Simulation summary

Crystal & Symmetry & Case & Method & Remark & Result \\
\hline
reaction Ru(C2H5)Cp(CO)2* + O* → Ru(CH3CH)Cp(CO)2* + OH* on Ru(0001) & - & - & r2SCAN+rVV10//rev-vdW-DF2 & the same calculation in rev-vdW-DF2 missed its lab check & activation barrier from the separately adsorbed reactants 1.41 eV \\
a C dangling bond (backed by three Si) near the interface of SiO2 on 4H-SiC(1-100) & - & 0.4 Å into the 4H-SiC from interface 1 & HSE & one site in one model & net spin moment (charge state -1) 0.00 μB; length of the C atom's shortest bond, to Si (charge state -1) 1.782 Å; intrinsic atomic orbital (IAO) charge of the C atom (charge state -1) -1.21 e \\
monoclinic IGZO (InGaZnO$_4$) & P2/m & O$_{\mathrm{i}}$ center, Ga and Zn ordered in rows, charge -1, spin 1/2, about Cs symmetry & PBEsol on HSE06 geometries & this charge is never the stable one; the state is in doubt & net spin on all the Ga atoms 0.00 electrons; net spin on all the In atoms 0.00 electrons; net spin on all the O atoms 0.99 electrons; net spin on all the Zn atoms 0.01 electrons \\
a-HfAl$_2$O$_5$ & - & reaction Al-O + HF → Al-F + H-O of one molecule with one Al-O bond, at one 1.85 Å bond picked for a low transition state, with the attacked Al bonded to 5 O, and the leaving O to 3 Al at angles of 95° and 125° to the bond & r2SCAN+rVV10 & a learned potential made the glass; other bonds change too; the molecule falls apart with no barrier; the attacked bond doesn't fully break & zero-point correction to the reaction energy (from the free gas and the empty glass) 0.12 eV \\
bixbyite In2O3 & Ia-3 & interstitial As & DD-RSH-CAM & a lower state may be missing; this method missed its lab check & highest stable charge 5 e; lowest stable charge 0.00 e \\
cleavage of hydrogen from surface-bound SiHI$_3$, with SiI$_3$ and H both staying adsorbed, on NbSi$_2$(10-12) terminated by silicon & - & - & rev-vdW-DF2 & not checked against measurements; an adsorbate has partly split & reaction energy (each species adsorbed separately) -0.34 eV \\
gaseous CHFClI⁺ & - & doublet, cation of: chlorofluoroiodomethane & ωB97X-D3(BJ) & - & Hirshfeld charge on the C atom 0.11 e; Hirshfeld charge on the H atom 0.11 e; Hirshfeld charge on the F atom 0.00 e; Hirshfeld charge on the Cl atom 0.18 e; Hirshfeld charge on the I atom 0.60 e; Hirshfeld spin population on the C atom 0.01 \\
aqueous cleavage of the Sb-O bond of Sb(OH)2-OSb(OH)2 (a cluster model of the native oxide of a III-V compound of Sb) by HF & - & 3 further explicit waters, etchant at 1 mol/L, a second alternative to the lowest path found, associative path & ωB97M-V/C-PCM//B3LYP-D4 & this method missed its lab check; rough, as a constrained structure stands in for a saddle & Gibbs energy barrier at 25 °C (largest rise from the reactants or any minimum reached first) 46.8 kJ/mol \\
gaseous MoCl4(OtBu)⁺ & - & singlet, rearranged, cation of: (tert-butoxo)tetrachloromolybdenum & ωB97X-D3(BJ) & - & Hirshfeld charge on the Mo atom 0.85 e; least positive Hirshfeld charge on one Cl atom -0.03 e; most positive Hirshfeld charge on one Cl atom 0.04 e \\
cubic iridium (Ir) & Fm-3m & substrate-free layer, 0.68 nm thick, parallel to the (110) plane, 5 atomic layers & RPBE on rescaled r2SCAN geometries & functionals differ widely on its moments & largest atomic magnetic moment 0.12 μB; lowest atomic magnetic moment (negative if opposed to the largest) 0.02 μB; net sum of the atomic magnetic moments (per 5-atom cell) 0.42 μB \\
CH$_3$NHCH$_2$CH$_2$N(CH$_3$)CH$_3$* on Ni/Si-terminated NiSi(111) & - & - & detailed balance with unit sticking on rev-vdW-DF2 & this method missed its lab check on binding energies & log10 of the desorption rate constant in s⁻¹ (200 °C) 1.3; log10 of the desorption rate constant in s⁻¹ (300 °C) 4.5; log10 of the desorption rate constant in s⁻¹ (400 °C) 6.8 \\
the gas-phase reaction SnCl3(OPh) → SnCl3 + OPh & - & - & a collision-limit estimate on PBE0-D3(BJ) & not checked against measurements & log10 of an upper bound on the high-pressure rate constant in s⁻¹ (200 °C) -4.8; log10 of an upper bound on the high-pressure rate constant in s⁻¹ (300 °C) -0.6; log10 of an upper bound on the high-pressure rate constant in s⁻¹ (400 °C) 2.4 \\